Crystal	Case	Method	Remark	Result
palladium at the Σ5 (310)[001] symmetric tilt grain boundary in fcc iridium	solute swapped for an Ir atom 2.9 Å from the plane of the boundary, one per 0.94 nm² of boundary area	DFT (r2SCAN)	this method missed its lab check	energy change on moving the solute from a substitutional site in bulk Ir to the segregation site -0.07 eV
aluminum at the coincidence-lattice interface between Ir(111) and the N-terminated (000-1) face of wurtzite-structure AlN	solute on the most open Ir site, one per 0.77 nm², 4:3 cell match, 30° rotation, AlN strain 1% and 1%	DFT (r2SCAN)	not checked against measurements; an idealized interface, with no sites tried inside the AlN	energy change on moving the solute from a substitutional site in bulk Ir to the segregation site -0.70 eV
Mg at the Ir(111)/β-Si3N4(0001) coincidence interface	solute on the most open Ir site, one per 1.60 nm², 25:3 cell match, 30° rotation, Si3N4 strain 3.2% and 3.2%	DFT (r2SCAN)	not checked against measurements; an idealized interface, with no sites tried inside the Si3N4; the solute relaxes over 1 Å off that site	energy change on moving the solute from a substitutional site in bulk Ir to the segregation site -1.19 eV
Ti at the coincidence-site interface joining Ir(111) to TiN(001)	areal solute density 1/1.02 nm⁻², commensurate 16:11 surface cells, θ = 4.3°, ε(TiN) = 3.6%, 0.3%	RPBE	not checked against measurements; an idealized interface, with no sites tried inside the TiN	minimum segregation energy over all sites, relative to a substitutional site in bulk Ir (negative if bound) -0.23 eV